| Crystal | Space group | Functional | Remark | Magnetic moment [μ_B/atom] |
|---|---|---|---|---|
| Na6Fe(SO4)4 | P21/c | r²SCAN+rVV10 | the magnetic order is undecided | 0.15 |